First-principles data

Experimentally, bulk SnO2 (rutile, P42/mnm) has a band gap of 3.6 eV (direct, low temperature).
Q: What does HSE06@PBE give for a (100)-oriented surface of rutile SnO2 (12.1 Å thick layer)?
A: The computed band gap is 2.7 eV.